First-principles data

Crystal; System; Functional; Remark; IP (bulk VBM, average of both sides) [eV]
a free-standing (110) film of 4 cation layers cut from non-polar orthorhombic (Pbcn) Hf0.5Zr0.5O2; indexed on a 5.0 × 5.7 × 5.2 Å cell, Hf and Zr in alternate planes, bare; one-shot HSE06 on r2SCAN+rVV10 orbitals and geometries; "this method missed its lab check; the k-mesh can miss a band edge"; 7.67
a free-standing (010) film of 6 cation layers cut from monoclinic (P21/c) HfO2; with 2 × (O replaced by 2 F) on each face per 26 Å² cell; r2SCAN+rVV10; "the same calculation in HSE06 missed its lab check; the k-mesh can miss a band edge"; 9.09
a free-standing (010) film of 6 cation layers cut from monoclinic (P21/c) ZrO2; at +3% biaxial strain, bare; one-shot HSE06 on r2SCAN+rVV10 orbitals and geometries; "this method missed its lab check; the k-mesh can miss a band edge"; 8.84